Calculated properties

GePt2Si(010) surface (space group #26), 6.1 Å film by rev-vdW-DF2 => density of states within about 0.2 eV of the Fermi level 0.577 states/eV per atom
In2Pd, (010)-oriented slab, about 7 Å thick ({100} on the underlying tetragonal axes) by WC (remark: doubtful) => density of states within about 0.2 eV of the Fermi level 0.350 states/eV per atom
AgSc, (110)-oriented slab, about 12 Å thick by PW91 => density of states within about 0.2 eV of the Fermi level 1.010 states/eV per atom
omega-Zr(0001) surface (space group #191), 5.2 Å film by PBEsol+SOC => density of states within about 0.2 eV of the Fermi level 1.607 states/eV per atom
C4MoSi3(11-20) surface (space group #156), 4.7 Å film by PBE => density of states within about 0.2 eV of the Fermi level 0.292 states/eV per atom
rutile IrO2(001) surface, 7.9 Å film by r2SCAN => density of states within about 0.2 eV of the Fermi level 0.733 states/eV per atom
MgO2Zn, (001)-oriented slab, about 11 Å thick, with Mn for the outermost Zn by PBE => density of states within about 0.2 eV of the Fermi level 0.043 states/eV per atom, spin polarisation near the Fermi level 60.31 %, largest spin moment on one atom 4.788 μB
Al6MoTi(010) surface (space group #12), 9.5 Å film by LDA => density of states within about 0.2 eV of the Fermi level 0.555 states/eV per atom
SiTi(110) surface (space group #225), 10.7 Å film by rev-vdW-DF2 => density of states within about 0.2 eV of the Fermi level 0.795 states/eV per atom
Pd2Pt(001) surface (space group #139), 17.8 Å film by PBE => density of states within about 0.2 eV of the Fermi level 2.077 states/eV per atom
β-Si2Sr(110) surface (space group #141), 10.9 Å film by PBEsol+D3(BJ) => density of states within about 0.2 eV of the Fermi level 0.399 states/eV per atom
Se2Ta (space group #194), ultrathin sheet, 2 layers by r2SCAN => density of states within about 0.2 eV of the Fermi level 0.772 states/eV per atom
delta-Ni3Ta(100) surface, 8.4 Å film by vdW-DF-cx => density of states within about 0.2 eV of the Fermi level 0.663 states/eV per atom
3R-NbSe2, ultrathin sheet, 4 layers by PBEsol => density of states within about 0.2 eV of the Fermi level 0.875 states/eV per atom
Si2TiZr (space group #26) by PBEsol => density of states within about 0.2 eV of the Fermi level 0.312 states/eV per atom
L12 AuCu3(111) surface (space group #221), 4.3 Å film by PBEsol (remark: doubtful: the k-mesh, or the interpolation on it, may be too coarse) => density of states within about 0.2 eV of the Fermi level 0.308 states/eV per atom
MoTi(010) surface (space group #65), 11.7 Å film by r2SCAN => density of states within about 0.2 eV of the Fermi level 1.102 states/eV per atom
delta′-NNb(11-20) surface, 7.5 Å film by vdW-DF-cx => density of states within about 0.2 eV of the Fermi level 0.544 states/eV per atom
MoN2W(100) surface (space group #44), 5.7 Å film by PBE (remark: doubtful) => density of states within about 0.2 eV of the Fermi level 0.355 states/eV per atom
AgAlLi2(110) surface (space group #216), 11.0 Å film by PBE+D4 => density of states within about 0.2 eV of the Fermi level 0.389 states/eV per atom
GeSiTi (space group #22) by LDA => density of states within about 0.2 eV of the Fermi level 0.368 states/eV per atom
CoCu2Ni2(110) surface (space group #139), 6.9 Å film by PBEsol => density of states within about 0.2 eV of the Fermi level 1.380 states/eV per atom, spin polarisation near the Fermi level -72.66 %, largest spin moment on one atom 1.807 μB
HfNbN2 (space group P-3m1) by r2SCAN => density of states within about 0.2 eV of the Fermi level 0.237 states/eV per atom
Co3Pt(111) surface (space group #221), 6.2 Å film by r2SCAN => density of states within about 0.2 eV of the Fermi level 0.977 states/eV per atom, spin polarisation near the Fermi level -83.05 %, largest spin moment on one atom 2.022 μB